Simulation summary

Crystal  Space group  Case  Functional  Calculated smallest direct gap [eV]
SbS2  C2/m  -  GW (G0W0@r2SCAN)  1.434
Rb2AgVSe4  Fddd  -  HISS  2.437
FrKI2  R-3m  (10-10) surface, 9.0 Å film  hybrid DFT (HSE06)  3.471
CaSb2F12  P-1  -  r2SCAN+rVV10  5.952
BaGaSnSb3  P21/m  (010) facet, 4.5 Å thick film  hybrid DFT (HSE06)  1.088
Rb2PdF6  Fm-3m  (111) facet, 14.8 Å thick film  rev-vdW-DF2  2.524
ordered In0.4Al0.6P  C2  (100) facet, 8.9 Å thick film  HSEsol  1.693
ordered K0.8Na0.2At  R-3m  (11-20) facet, 5.0 Å thick film  DFT (r2SCAN)  3.705
ordered ZrSe1.5Te0.5  Cm  two-dimensional structure, 2 ML  r2SCAN+D3(BJ)  0.261
LiBeAs  P63mc  (11-20) facet, 9.6 Å thick film  rev-vdW-DF2  0.903
MgHgS2  Pna21  (010) surface, 12.2 Å film  DFT-PBEsol  1.792
half-Heusler VRuSb  F-43m  -  MVS  1.159